Calculated properties

Q: What does r²SCAN+rVV10 give for a free-standing (011) film of 8 cation layers cut from polar orthorhombic (Pca21) HfO2 (polar axis c, 1×2 cell, with 1 × (O²⁻ added on the positive face and O²⁻ taken off on the negative face) per 74 Å² cell) (remark: not checked against measurements)?
A: The mean M–(μ_2-O) bond distance on the face with positive bound charge is 2.01 angstrom, the average net atomic charge (Bader) of oxygen with 2 cation neighbors at the polarization's positive face is -1.28 e, the mean M–(μ_3-O) bond distance on the face with positive bound charge is 2.13 angstrom and the average net atomic charge (Bader) of oxygen with 3 cation neighbors at the polarization's positive face is -1.31 e.

Q: What does r²SCAN+rVV10 give for a substrate-free Hf<sub>0.5</sub>Zr<sub>0.5</sub>O<sub>2</sub> film with a thickness of 12 cation layers, cut parallel to the (001) plane of the polar Pca21 crystal (c as the polar axis, Hf layers alternating with Zr layers, 26 Å² surface cell with 2 H<sub>2</sub>O added to each side and 1 H⁺ removed from the positive side and placed on the negative side) (remark: not checked against measurements)?
A: The mean M–(μ_2-O) bond distance on the face with positive bound charge is 2.02 angstrom, the average net atomic charge (Bader) of oxygen with 2 cation neighbors at the polarization's positive face is -1.30 e, the mean metal–OH distance for OH bonded to 2 metal atoms at the positive polar face is 2.17 angstrom and the average net Bader charge of 2-fold cation-coordinated OH at the positive polar surface is -0.69 e.

Task: estimate the r²SCAN+rVV10 result for a freestanding (011)-oriented monoclinic ZrO<sub>2</sub> (P21/c) thin film with a thickness of 8 cation layers (ε<sub>xx</sub> = ε<sub>yy</sub> = +1.5%, clean slab) (remark: not checked against measurements).
Answer: mean d(M–O_2c) at the surface 1.98 angstrom, average Bader charge of 2-fold coordinated surface O -1.21 e, mean d(M–O_3c) at the surface 2.14 angstrom and average Bader charge of 3-fold coordinated surface O -1.33 e

Q: What does r²SCAN+rVV10 give for the 4-cation-layer unsupported (001) slab of anatase TiO<sub>2</sub> (space group I41/amd) (pristine surface) (remark: not checked against measurements)?
A: The mean d(M–O_2c) at the surface is 1.97 angstrom, the average Bader charge of 2-fold coordinated surface O is -1.09 e, the mean d(M–O_3c) at the surface is 1.94 angstrom and the average Bader charge of 3-fold coordinated surface O is -1.19 e.